The reaction O-H* + Ti(NEtMe)4 → O-Ti(NEtMe)3* + HNEtMe (first ligand exchange) on α-cristobalite SiO2(101) with 4.9 single silanols per nm² (1.63 nm² cell) was studied in HSE06-D3(BJ)//r2SCAN+rVV10 (remark: not checked against measurements), where its adsorption energy prior to reaction (negative values indicate binding) equals -1.21 eV, its ΔE from infinitely separated reactants to infinitely separated products equals -1.52 eV, its overall reaction energy at the most favourable site found (isolated reactants → isolated products) equals -1.93 eV, its reaction energy from isolated reactants to adsorbed products (before desorption) equals -1.76 eV and its desorption energy of the gas-phase product equals 0.24 eV. The reaction Ge-H* + ZrCp(NMe2)3 → Ge-Zr(C5H5)(NMe2)2* + HNMe2 (ligand exchange on a hydrogen-ended surface) on Ge(100)-(2×1), with one H on each dimer atom (1.28 nm² cell) was studied in RPBE//r2SCAN+rVV10 (remark: not checked against measurements), where its adsorption energy prior to reaction, negative for binding equals 0.63 eV, its reaction energy after desorption of the gaseous product, relative to the separated reactants equals 0.28 eV, its reaction energy from separated reactants to adsorbed products, before desorption equals 0.78 eV and its desorption energy of the gaseous product equals -0.50 eV.